When the reaction Ru(chd)(CO)3* + O* → Ru(chd)(CO)2* + CO2* on Ru(0001) precovered with 7.5 O per nm² (1.59 nm² cell, chd: 1,3-cyclohexadiene) is calculated with rev-vdW-DF2 (remark: this method missed its lab check on clean surfaces' barriers; the barrier may be too low, as DFT didn't follow the whole path; DFT didn't follow the whole path), the activation barrier from reactants adsorbed at infinite separation is 2.10 eV. We ran rev-vdW-DF2 on the reaction Rh(MeCp)* + O* → Rh(cyclo[C(CH2)CHCHCHCH])* + OH* on Rh(211) (remark: this method missed its lab check) and found that its activation barrier from reactants adsorbed at infinite separation is 1.36 eV. We ran rev-vdW-DF2 on the reaction Ir(MeCp)(cod)* + O* → Ir(cyclo[CCH2CH2CHCHCH2CH2CH])(MeCp)* + OH* on Ir(211) (cod: 1,5-cyclooctadiene) (remark: this method missed its lab check) and found that its activation barrier from reactants adsorbed at infinite separation is 1.55 eV. We ran RPBE//rev-vdW-DF2 on the step H2* + O* → OH* + H* on Mo(110) with a preadsorbed O coverage of 8.0 nm⁻² (simulation cell of 1.12 nm² in the surface plane) (remark: the layer rearranges into a higher form than its reference, and a lower one may exist) and found that its activation barrier from reactants adsorbed at infinite separation is 0.98 eV and its reverse activation barrier from the separately adsorbed products is 1.02 eV.